DFT results

Within PBEsol, tetragonal AuRbC$_2$ in P4/mmm (remark: doubtful: two programs disagree under PBEsol) is found to have a reflectivity at 589 nm of 23.07 %, a real refractive index (589 nm) of 2.823 and a k (589 nm) of 0.252.
Within PBEsol, tetragonal Pt$_4$La in I4/mmm is found to have a reflectivity at 589 nm of 56.69 %, a real refractive index (589 nm) of 3.663, a k (589 nm) of 3.476, a real refractive index (193 nm) of 1.340 and a k (193 nm) of 2.103.
cubic Cr$_2$V in Fd-3m was studied in revTPSS, where its reflectivity at 589 nm equals 67.23 %, its real refractive index (589 nm) equals 4.591, its k (589 nm) equals 4.979, its real refractive index (193 nm) equals 1.006 and its k (193 nm) equals 2.441.
Within OFR2, orthorhombic AlInZr$_2$ in Cmmm is found to have a reflectivity at 589 nm of 47.59 %, a real refractive index (589 nm) of 3.081, a k (589 nm) of 2.619, a real refractive index (193 nm) of 1.492 and a k (193 nm) of 2.868.
orthorhombic Ti$_3$Sb in Cmcm was studied in AM05, where its reflectivity at 589 nm equals 55.11 %, its real refractive index (589 nm) equals 2.888, its k (589 nm) equals 3.259, its real refractive index (193 nm) equals 1.575 and its k (193 nm) equals 2.279.
Within PBEsol, orthorhombic YSe$_2$ in Immm (remark: doubtful) is found to have a reflectivity at 589 nm of 23.53 %, a real refractive index (589 nm) of 2.733 and a k (589 nm) of 0.602.
orthorhombic Sn$_2$HgCdSe$_2$ in Pmma (2 + 2 superlattice) was studied in PBEsol, where its reflectivity at 589 nm equals 63.60 %, its k (589 nm) equals 4.354, its real refractive index (193 nm) equals 0.819 and its k (193 nm) equals 1.573.
cubic CuCo$_4$Nb in F-43m was studied in PBEsol, where its reflectivity at 589 nm equals 62.63 %, its real refractive index (589 nm) equals 3.327 and its real refractive index (193 nm) equals 0.947.